DFT results

Compound, Symmetry, Case, Functional, Remark, Result
SrScInSnO6, R3, -, GW (G₀W₀@r²SCAN), -, "computed direct gap Eg,dir 4.495 eV"
AsGa2N2Sb, P3m1, -, SOGGA, -, mean atomic volume 16.9 Å3/atom
AcAs4K2LaLi4, C2/m, -0.5% biaxial strain in the (001) plane, HSE06, -, computed band gap Eg 1.50 eV
intermetallic AgNiZn2, P4/mmm, -, HSE06, -, minimum optical phonon frequency ω_min at the Γ point (imaginary modes negative) 112.2 1/cm
scandium indium aluminum nitride Sc2InAlN4, C2/m, -, PBEsol, -, B0 209 GPa
intermetallic LaAg3Al2, Cmmm, -, r2SCAN, -, mean density of states in a window of roughly ±0.2 eV centred on EF 0.415 states/eV per atom; Drude plasma energy ħω_p averaged over directions 5.168 eV; direction-averaged ρλ 13.43 10⁻¹⁶ Ω m²
CdZn5S4Se2, P3m1, -, HSE06, -, minimum optical phonon frequency ω_min at the Γ point (imaginary modes negative) 32.79 1/cm
TaNbW6, Cmmm, -, LDA, doubtful: it includes the strain energy of another functional's geometry, E_f -0.06 eV atom⁻¹
HfZrMoN3, P-6m2, -, HSE06, -, mean density of states in a window of roughly ±0.4 eV centred on EF 0.426 states/eV per atom
YLu3Zr2P6, Amm2, +1.5% biaxial strain in the (010) plane, PET-OMAD-S (machine-learned potential), without LO-TO splitting, highest Γ-point phonon frequency 344 1/cm
sodium lithium yttrium phosphide NaLi2YP2, P-3m1, -, HSE06, -, mean atomic volume 17.5 Å3/atom
HfNiCuIn, F-43m, -3% biaxial strain in the (001) plane, PET-OMat-S (machine-learned potential), -, mean atomic volume 15.5 Å3/atom
intermetallic La3NiAg2, P4/mmm, on the lattice of Y3NiAg2, r2SCAN, -, minimum optical phonon frequency ω_min at the Γ point (imaginary modes negative) 40.20 1/cm
C2NTi3, I4/mmm, -, PBEsol, -, elastic stiffness coefficient c33 590.1 GPa; elastic stiffness coefficient c44 198.8 GPa; Drude plasma energy ħω_p averaged over directions 5.239 eV; ab-plane unscreened plasma frequency 5.197 eV; ωp ∥ c 5.320 eV; direction-averaged ρλ 11.59 10⁻¹⁶ Ω m²
manganese nickel phosphide MnNi5P, P4/mmm, -, r2SCAN, -, net spin moment 0.64 μB/atom
ordered BaS0.5Se0.5, P4/mmm, -, r2SCAN, -, mean atomic volume 35.0 Å3/atom
MgHg2ZnS4, R3m, -, r²SCAN+D3(BJ)-ATM, -, mean atomic volume 23.2 Å3/atom
yttrium gallium fluoride YGaF6, R-3, -, PBEsol, -, G_VRH 19.50 GPa; E_VRH 33.90 GPa; elastic stiffness coefficient c11 35.09 GPa; elastic stiffness coefficient c12 -22.30 GPa; elastic stiffness coefficient c13 6.22 GPa
CSi6Sn3, Imm2, +2% biaxial strain in the (001) plane, PET-OMat-S (machine-learned potential), without LO-TO splitting, highest Γ-point phonon frequency 453 1/cm
S7SeSn3Zr, P3m1, -, PET-MAD-S 1.6+D3(BJ) (machine-learned potential), without LO-TO splitting, highest Γ-point phonon frequency 363 1/cm
AlAs3Ga7N5, P3m1, -1.5% biaxial strain in the (0001) plane, SevenNet-0 (machine-learned potential), without LO-TO splitting, highest Γ-point phonon frequency 465 1/cm
ordered Sc0.5In0.5N, C2/m, -, PBEsol, -, Debye characteristic temperature from elastic data 606.5 K
MoNi, Pmma, -, HSEsol, without LO-TO splitting, highest Γ-point phonon frequency 261 1/cm
intermetallic MoNiAl2, Fm-3m, +3% biaxial strain in the (001) plane, HSE06, -, mean density of states in a window of roughly ±0.2 eV centred on EF 0.688 states/eV per atom; mean carrier speed at the Fermi energy 4.739 10⁵ m/s; mean biaxial stress (tension positive) 7.810 GPa